Formula	Symmetry	System	Method	Remark	Result
SiH2Cl adsorbed on the Si-terminated TaSi2(10-12) surface pre-covered by 9.2 Cl nm⁻²	-	A = 1.53 nm²	RPBE//rev-vdW-DF2	the same calculation in rev-vdW-DF2 missed its lab check on clean surfaces; the surface itself rearranges; the layer rearranges into a higher form than its reference, and a lower one may exist; the layer has a lower arrangement that the search missed; may include a further rebuilding of the surface; the layer is metastable	ΔE_f (vs. SiH4(g), HCl(g), H2(g)) 0.77 eV; ΔΔE_ads vs. clean surface (positive = weaker binding) 1.77 eV
short-circuited Rh/PbZr0.5Ti0.5O3/Rh heterostructure (tetragonal P4mm film, all layers (001)-oriented)	-	16 cation planes thick, ending in (Zr,Ti)O2 below and PbO above, ordered alloy, fcc Rh strained to fit the film, single domain, at the bottom electrode	PBEsol with a finer k-mesh on r2SCAN+rVV10 geometries	the same calculation in r2SCAN+rVV10 missed its lab check; the electrode is strained by up to 6.0%; an interface reacted; includes any change in the interface's bonding	ΔΦ_B for electrons (P away from electrode − P toward electrode) 0.66 eV
HfO2	Pca21	Al on Hf's site next to F on O's site, charge +1, spin 1/2, on the O site with 3 Hf at a mean 2.10 Å, about C1 symmetry, nucleus: O with 1 Al at 1.98 Å, 2 Hf at 2.08 to 2.25 Å and 1 O at 2.26 Å, 2.26 Å from the atom with the most spin	PBEsol on HSE06 geometries	a lower, rearranged state exists; the electron may be partly the host's own	Fermi contact hyperfine coupling a_iso of ¹⁷O -39.6 MHz; anisotropic part b of the ¹⁷O hyperfine interaction (A∥ = a_iso + 2b) -49.6 MHz; eQV_zz/h at the ¹⁷O nucleus -3.99 MHz; local spin population from Voronoi analysis 0.318 electrons
a free-standing (211) film of 5 cation layers cut from antipolar orthorhombic (Pbca) ZrO2	-	indexed on a 10.1 × 5.3 × 5.1 Å cell, with 3 HF taken up on each face per 91 Å² cell	r2SCAN+rVV10	not checked against measurements	cation-plane spacing d(1–2), numbered from the outermost plane, mean of top and bottom 2.963 Å; cation-plane spacing d(2–3), numbered from the outermost plane, mean of top and bottom 2.956 Å
anatase TiO2	I41/amd	N on O's site, net spin 1 μB at charge +2 and 0 μB at charge +1, in a metastable form at charge +1	HSE06	one charge is never the lowest (negative U); it has rearranged away from the named sites; a lower electronic state was found; the host also self-traps holes; such energies were too low in their lab check	vertical emission energy for radiative hole capture at charge state +1 1.51 eV
adsorbate-free GaP(110)	-	neutral Al atom on Ga's site, surface supercell of 1.25 nm²	r2SCAN+rVV10	-	Bader charge of Al in the top atomic layer 2.10 e; second-layer Al Bader charge 2.19 e; Bader charge of the Al atom in the third atomic layer 2.21 e; aluminum Bader charge, fourth atomic layer 2.21 e; Bader charge of the Al atom in the sixth atomic layer 2.21 e
bare Mo(110)	-	band of the rock of CH3 bonded to Al (mixed with the Al-C stretch of CH3 bonded to Al; the higher in wavenumber of 2 such; one mode per cell) at the reacting site after the step AlMe2(OiPr) → AlMe(OiPr)* + Me*, 1.1 nm² cell	r2SCAN+rVV10	the product may have lower forms	fraction of the band's vibrational character from the assigned motion 58 %
β-silicon nitride	-	defect pair of C replacing Si and a N monovacancy (C_Si–V_N), N site, CN = 3 (Si), d_avg = 1.73 Å, M = 1 μB (q = 0), 0 μB (q = -1), metastable at q = -1	r2SCAN + one-dimensional multiphonon theory with HSE06 coupling	depends on where the coupling is taken; such values missed their lab check badly, and real capture can be far faster	σ_n (direct multiphonon, 300 K, q = 0) 1.6e-14 cm²
bixbyite indium sesquioxide	-	defect pair of Hf replacing In and Zn replacing In (Hf_In–Zn_In), charge +1, spin 1/2, on the In site with 6 O at a mean 2.19 Å and the In site with 6 O at a mean 2.19 Å, about C1 symmetry, nucleus: In with 6 O at 2.16 to 2.24 Å, 2.24 Å from the atom with the most spin	HSE06	a lower, rearranged state exists; the isotropic part lacks core polarization	isotropic part of the ¹¹⁵In hyperfine interaction -72.7 MHz; axial hyperfine parameter b for indium-115 (with A∥ = a + 2b) -0.91 MHz
bare θ-TaN(0001), ending in Ta	-	surface Ta atom (bonded to H and 3 N; level with the adsorbate-free surface's top heavy atom; one of 2 alike) beside reacted SiMe3(NMe2) (split into C4H12NSi (on Ta), CH2 (on Ta) and H (on Ta)), surface concentration Γ = 1.12 nm⁻²	RPBE ΔSCF on r2SCAN+rVV10 geometries	its lab check passed, but had no case like this; the surface is metastable, as it has a lower form; its calibration, in a metal, may not carry over; other products may be lower	Ta 4f7/2 core-level binding energy relative to E_F (calibrated against one experimental peak) 22.57 eV
Ga-Zn-O in the amorphous phase (Ga:Zn at. ratio 2:1)	-	H atom (neighbours Ga at 1.55 Å (which has 4 O), Ga at 1.94 Å (3 O); nearest O at 2.44 and 2.46 Å) at an O vacancy holding one H (charge -1; as H on metal; the missing O was bonded to 3 Ga; nearest metals Ga at 1.7 Å, Ga at 1.8 Å, Ga at 2.2 Å, Zn at 2.9 Å and Ga at 3.1 Å)	r2SCAN	such values missed their lab check, which had only other elements; a learned potential made the glass; metals trap two of the electrons	²H quadrupolar coupling constant (C_Q) 0.087 MHz; EFG tensor asymmetry 0.06
ZrSiO4 in non-crystalline form	-	reaction Si-O + NH3 → Si-NH2 + H-O of one molecule with one Si-O bond, at one 1.64 Å bond picked for a low transition state, with the attacked Si bonded to 4 O, and the leaving O to 1 Si and 2 Zr at angles of 100° and 137° to the bond, with the molecule beside it, before it reacts	r2SCAN+rVV10	a learned potential made the glass; other bonds change too	Bader charge on the attacked Si atom 3.23 e; Bader charge q(O) of the leaving atom -1.49 e; Bader charge on the N atom of the molecule -1.29 e; net atomic charge of the transferred H from Bader analysis 0.44 e
bare Co(0001)	-	ordered monolayer of the thiol C12H26S (R-SH → RS* + ½ H2, R = dodecyl), 3.81 molecules per nm², 1 per cell	optB88-vdW on rev-vdW-DF2 geometries	this kind of calculation missed its lab check; such changes were mostly too negative; noisy by about 0.05 eV	ΔΦ -1.75 eV
intermediate in the aqueous oxidation of the Ge-Ge bond of Ge(OGeH3)3-GeH3 (a cluster model of germanium under its native oxide) by H2O2	-	3 further explicit waters, etchant at 1 mol/L, multistep oxidation; at this point: adduct	ωB97M-V/SMD//B3LYP-D4	-	WBI of the Ge–Ge bond to the leaving group 0.88; IAO atomic charge at the Ge centre 1.30 e; net atomic charge of the leaving Ge from IAO population analysis 0.24 e
magnesia	Fm-3m	defect pair of Li replacing Mg and Na replacing Mg (Li_Mg–Na_Mg), charge -1, spin 1/2, about Cs symmetry, nucleus: Li with 5 O at 1.98 to 2.20 Å, part of the defect, 2.42 Å from the atom with the most spin	HSE06	HSE06, which gave the structure, may spread the hole too far	contact hyperfine coupling to the lithium-7 nucleus -3.58 MHz; anisotropic ⁷Li hyperfine constant b (A∥ = a + 2b) 1.71 MHz; ⁷Li quadrupolar coupling constant C_Q -0.05 MHz; local spin population from Voronoi analysis 0.000 electrons
C	Fd-3m	Si on C's site at the Frank partial of interstitial type, Burgers vector 1/3⟨111⟩, line along ⟨110⟩, fault plane (111), core structure: 5/7 ring, with every atom fourfold, one defect per 10.1 Å of line	r2SCAN	this method missed its lab check in Si	defect–dislocation interaction energy, attraction counted as positive, Fermi energy 0.14 eV above the valence band edge 3.38 eV; defect–dislocation interaction energy, attraction counted as positive, Fermi energy 3.3 eV above the valence band edge 3.38 eV
the third transition state in the aqueous cleavage of the Si-O bond of SiF3-OSiH3 (a cluster model of SiO2) by HF	-	2 further explicit waters, etchant at 1 mol/L, associative path; at this point: Si-O breaks	ωB97M-V/SMD//B3LYP-D4	-	Wiberg bond index of the Si–O bond to the leaving group 0.05; IAO atomic charge at the Si centre 2.08 e; net atomic charge of the leaving O from IAO population analysis -0.87 e
nickel disilicide	Fm-3m	random substitution of silicon by aluminum, defect-to-lattice-site ratio 12.1:100, corresponding to 18% of the silicon positions	PBEsol	-	Fermi-level DOS per atom 0.19 states/(eV atom)
gaseous SiF3Br	-	name: bromotrifluorosilane	G0W0@ωB97X-D3(BJ)//ωB97X-D3(BJ)	-	E_B of occupied level 1 (numbered from the HOMO, degenerate levels grouped) 12.2 eV; E_B of occupied level 2 (numbered from the HOMO, degenerate levels grouped) 14.4 eV; E_B of occupied level 3 (numbered from the HOMO, degenerate levels grouped) 16.1 eV; E_B of occupied level 4 (numbered from the HOMO, degenerate levels grouped) 16.7 eV; E_B of occupied level 5 (numbered from the HOMO, degenerate levels grouped) 17.3 eV; E_B of occupied level 6 (numbered from the HOMO, degenerate levels grouped) 18.1 eV
a single Cu adatom on Re(0001)	-	-	r2SCAN+rVV10	this method missed its lab check on barriers	lowest hopping diffusion barrier 0.194 eV
α-cristobalite SiO2(101) with a single-silanol density of 4.9 nm⁻²	-	band of the Si-O stretch of OH bonded to Si (the lower in wavenumber of 2 such; one mode per cell) at the reacting site after the step O-H* + Mo(NtBu)2(NMe2)2 → O-Mo(NtBu)2(NMe2)* + HNMe2, simulation cell of 1.6 nm²	r2SCAN+rVV10	such values missed their lab check in r2SCAN+rVV10; the product may have lower forms	vibrational frequency in the harmonic approximation 906 1/cm; harmonic wavenumber after deuteration (H → D) 910 1/cm
iridium dioxide	P4_2/mnm	N bound to the Ir vacancy	r2SCAN+rVV10 on rescaled r2SCAN geometries	not checked against measurements	common logarithm of the vacancy content per matrix atom that puts half of the N in N–vacancy complexes at 100 °C -37.2; common logarithm of the vacancy content per matrix atom that puts half of the N in N–vacancy complexes at 400 °C -20.7; common logarithm of the vacancy content per matrix atom that puts half of the N in N–vacancy complexes at 800 °C -13.0
4H-SiC	P63mc	Ti on Si's site next to interstitial F, 4H polytype, charge 0, spin 1/2, on the quasi-cubic site of Si, about Cs symmetry, nucleus: Ti with 1 F at 1.87 Å, 4 C at 1.99 to 2.20 Å and 3 Si at 2.53 to 2.58 Å, part of the defect and with the most spin	HSE06	this charge is never the stable one	local spin population from Voronoi analysis 0.664 electrons; PAW-sphere s spin population of the atom 0.005 electrons; local p-channel spin population (PAW-sphere projection) 0.009 electrons; d-orbital spin population in the atom's PAW sphere 0.623 electrons
amorphous In-Ga-Zn oxide (In:Ga:Zn = 1:3:6)	-	Zn atom (bonded to 4 O; 3.76 Å from the defect) at an O vacancy (charge 0; the missing O was bonded to 1 Ga and 3 Zn; nearest metals Zn at 1.5 Å, Ga at 2.2 Å, Zn at 2.4 Å, Zn at 2.6 Å and Ga at 3.1 Å)	LAK on r2SCAN geometries	such values missed their lab check; a learned potential made the glass; it may ionize in a larger cell	⁶⁷Zn quadrupole coupling constant (C_Q) 22.1 MHz